DFT results

decomposition of surface-bound Mo(CH2CHCHCH2)3 to surface-bound Mo(CH2CHCHCH2)2(CH2CHCHCH) and H on Mo(110) with 9.1 coadsorbed NH per nm², 1.75 nm² cell by harmonic transition-state theory on rev-vdW-DF2 (remark: this method missed its lab check on clean surfaces' barriers; the layer has a lower arrangement that the search missed; the barrier may be too low, as DFT didn't follow the whole path; any barrier to entering the layer is left out; may be too fast, as any rise to the separated fragments isn't counted) -> log10 of the reactive sticking coefficient at 300 °C, neglecting site blocking by the layer 0.0
SiH3Cl* → SiH2Cl* + H* on Si-terminated C54-TiSi2(111) with 5.9 I/nm² preadsorbed, 1.36 nm² cell by harmonic transition-state theory on RPBE//rev-vdW-DF2 (remark: the layer has a lower arrangement that the search missed; the saddle has no imaginary mode on a rigid slab; the surface itself rearranges; the layer rearranges into a higher form than its reference, and a lower one may exist; any barrier to entering the layer is left out) -> log10 of the reactive sticking coefficient at 300 °C, neglecting site blocking by the layer -15.7
reaction AlI3* → AlI2* + I* on Al/Sc-terminated Al3Sc(111) precovered with 2.5 (MeCp) per nm², 2.03 nm² cell by harmonic transition-state theory on optB88-vdW//rev-vdW-DF2 (remark: the same calculation in rev-vdW-DF2 missed its lab check on clean surfaces' barriers; the surface itself rearranges; may include a further rebuilding of the surface; may be too fast, as any rise to the separated fragments isn't counted) -> log10 of the reactive sticking coefficient at 300 °C, neglecting site blocking by the layer 0.0
Si3H8* dissociation to SiH3SiH2* and SiH3* on the Si-terminated NbSi2(10-12) surface at a precoverage of 9.1 Cl nm⁻², 1.53 nm² cell by harmonic transition-state theory on optB88-vdW//rev-vdW-DF2 (remark: the same calculation in rev-vdW-DF2 missed its lab check on clean surfaces' barriers; the layer has a lower arrangement that the search missed; the surface itself rearranges; the layer rearranges into a higher form than its reference, and a lower one may exist; the search may have missed a lower arrangement of the layer; may include a further rebuilding of the surface; getting through the layer probably has a higher barrier; only an estimate, as no saddle converged) -> log10 of the reactive sticking coefficient at 300 °C, neglecting site blocking by the layer -17.8
elementary step WCl6* → WCl5* + Cl* on tetragonal WSi2(112) (Si termination) with N(CH3)2 pre-adsorbed at 3.2 per nm², 1.24 nm² cell by harmonic transition-state theory on optB88-vdW//rev-vdW-DF2 (remark: the same calculation in rev-vdW-DF2 missed its lab check on clean surfaces' barriers; any barrier to entering the layer is left out; may be too fast, as any rise to the separated fragments isn't counted) -> log10 of the reactive sticking coefficient at 300 °C, neglecting site blocking by the layer 0.0
Ir(CH2CHCH2)(CO)3* → Ir(CO)3* + CH2CHCH2* on Ir(111) precovered with 7.4 O atoms/nm², 1.61 nm² cell by harmonic transition-state theory on r2SCAN+rVV10//rev-vdW-DF2 (remark: the same calculation in rev-vdW-DF2 missed its lab check on clean surfaces' barriers; the barrier may be far too high, as the path may not begin at the reactant's lowest pose; a lower path, on which other bonds change too, may exist; may be too fast, as any rise to the separated fragments isn't counted) -> log10 of the reactive sticking coefficient at 300 °C, neglecting site blocking by the layer 0.0
Rh(Me-amd)(CO)2(ads) → Rh(CH3NC(CH3)NCH2)(CO)2(ads) + H(ads) on the Rh(111) surface precovered with 10.2 Si atoms per nm², 1.57 nm² cell, Me-amd: N,N'-dimethylacetamidinate by harmonic transition-state theory on rev-vdW-DF2 (remark: this method missed its lab check on clean surfaces' barriers; may be too fast, as any rise to the separated fragments isn't counted) -> base-10 logarithm of the reactive sticking coefficient at 300 °C 0.0
the reaction Ru(acac)2(CO)2* → Ru(acac)(CO)2* + acac* on Al-terminated RuAl(100) precovered with 1.9 acac per nm², 1.61 nm² cell, acac: acetylacetonate by harmonic transition-state theory on r2SCAN+rVV10//rev-vdW-DF2 (remark: the same calculation in rev-vdW-DF2 missed its lab check on clean surfaces' barriers; the barrier may be far too high, as the path may not begin at the reactant's lowest pose; any barrier to entering the layer is left out; may be too fast, as any rise to the separated fragments isn't counted) -> log10 of the reactive sticking coefficient at 300 °C, neglecting site blocking by the layer 0.0
reaction Ru(PhEt)(chd)* → Ru(cyclo[CH2CHCHCHCHCH])(PhEt)* + H* on Ru(10-15) precovered with 5.9 O per nm², 1.69 nm² cell, PhEt: ethylbenzene, chd: 1,3-cyclohexadiene by harmonic transition-state theory on optB88-vdW//rev-vdW-DF2 (remark: the same calculation in rev-vdW-DF2 missed its lab check on clean surfaces' barriers; the layer rearranges into a higher form than its reference, and a lower one may exist; the search may have missed a lower arrangement of the layer; may be too fast, as any rise to the separated fragments isn't counted) -> log10 of the reactive sticking coefficient at 300 °C, neglecting site blocking by the layer 0.0
TiBr4* → TiBr3* + Br* on the Al-terminated Al3Ti(110) surface with 3.6 CH3CH(CH2)CH3/nm² preadsorbed, 1.4 nm² cell by harmonic transition-state theory on RPBE//rev-vdW-DF2 (remark: the layer rearranges into a higher form than its reference, and a lower one may exist; may be too fast, as any rise to the separated fragments isn't counted) -> log10 of the reactive sticking coefficient at 300 °C, neglecting site blocking by the layer -35.7
SiHCl3* → SiHCl2* + Cl* on F-precovered, Si-terminated tetragonal MoSi2(112) (14.5 F/nm²), 1.24 nm² cell by harmonic transition-state theory on r2SCAN+rVV10//rev-vdW-DF2 (remark: the same calculation in rev-vdW-DF2 missed its lab check on clean surfaces' barriers; the layer has a lower arrangement that the search missed; the surface itself rearranges; the layer rearranges into a higher form than its reference, and a lower one may exist; may include a further rebuilding of the surface) -> log10 of the reactive sticking coefficient at 300 °C, neglecting site blocking by the layer -30.0
elementary step Al(CH3)2Cl* → Al(CH3)2* + Cl* over Al/Co-terminated CoAl(110) with 14.3 Al adatoms per nm², 0.91 nm² cell by harmonic transition-state theory on r2SCAN+rVV10//rev-vdW-DF2 (remark: the same calculation in rev-vdW-DF2 missed its lab check on clean surfaces' barriers; the slab's lower magnetic state isn't used; further bonds break past the saddle) -> base-10 logarithm of the reactive sticking coefficient at 300 °C 0.0
reaction Ni(acac)2* → Ni(CH3C(O)CC(CH3)O)(acac)* + H* on Al/Ni-terminated NiAl(110) precovered with 11.0 H per nm², 1.64 nm² cell, acac: acetylacetonate by harmonic transition-state theory on RPBE//rev-vdW-DF2 (remark: may be too fast, as any rise to the separated fragments isn't counted) -> log10 of the reactive sticking coefficient at 300 °C, neglecting site blocking by the layer -33.8
SiHCl3* dissociation to SiCl3* + H* on the Ru/Si termination of CsCl-type RuSi(110), O-precovered at 12.3 nm⁻², 0.97 nm² cell by harmonic transition-state theory on optB88-vdW//rev-vdW-DF2 (remark: the same calculation in rev-vdW-DF2 missed its lab check on clean surfaces' barriers; the layer has a lower arrangement that the search missed; the barrier may be too high, as the path starts above the reactants' lowest state; the surface itself rearranges; counts from the reactant's rearranged layer; the top may be too high, as its layer is in a higher form than the reactant's; the search may have missed a lower arrangement of the layer; may include a further rebuilding of the surface; may be too fast, as any rise to the separated fragments isn't counted) -> log10 of the reactive sticking coefficient at 300 °C, neglecting site blocking by the layer -15.3
AlCl3(ads) → AlCl2(ads) + Cl(ads) over Cl-precovered (7.8 per nm²) Al/Ir-terminated IrAl(110), 1.02 nm² cell by harmonic transition-state theory on r2SCAN+rVV10//rev-vdW-DF2 (remark: the same calculation in rev-vdW-DF2 missed its lab check on clean surfaces' barriers; the layer rearranges into a higher form than its reference, and a lower one may exist; only an estimate, as no saddle converged; may be too fast, as any rise to the separated fragments isn't counted) -> log10 of the reactive sticking coefficient at 300 °C, neglecting site blocking by the layer -13.5
Cl elimination from adsorbed SiCl4 to adsorbed SiCl3 on Si-terminated RhSi(011) (MnP-type, lattice axes b < a < c) carrying 20.2 Rh/nm², 1.58 nm² cell by harmonic transition-state theory on RPBE//rev-vdW-DF2 (remark: the saddle is mainly another motion than the bond's breaking; may be too fast, as any rise to the separated fragments isn't counted) -> base-10 logarithm of the reactive sticking coefficient at 300 °C -9.6